single Hf adatom at a triangular-microfacet step edge (B step) on the (111) face of Al | RPBE (remark: the adatom is metastable, as it's lower once it enters or rearranges the surface) | energy change for attachment to the step from the lower terrace, relative to the terrace site: -1.130 eV
single Mn adatom at a triangular-microfacet step edge (B step) on the (0001) face of Ru | RPBE | energy change for attachment to the step from the lower terrace, relative to the terrace site: -0.455 eV
single Pt adatom at a triangular-microfacet step edge (B step) on the (111) face of Ir | RPBE | energy change for attachment to the step from the lower terrace, relative to the terrace site: -0.716 eV
single Ir adatom at a close-packed step of Ni(100) | RPBE (remark: the adatom is metastable, as it's lower once it enters or rearranges the surface) | energy change for attachment to the step from the lower terrace, relative to the terrace site: -0.366 eV
single Cr adatom at a triangular-microfacet step edge (B step) on the (111) face of Rh | RPBE | energy change for attachment to the step from the lower terrace, relative to the terrace site: -0.631 eV
a single Pt adatom at a B step (with a triangular microfacet) of Ti(0001) | DFT-PBEsol | energy change for attachment to the step from the lower terrace, relative to the terrace site: -0.279 eV
single Zr adatom at a B-type step on Zr(0001) | r2SCAN+rVV10 (remark: the slab's magnetism may be an artefact) | energy change for attachment to the step from the lower terrace, relative to the terrace site: -1.167 eV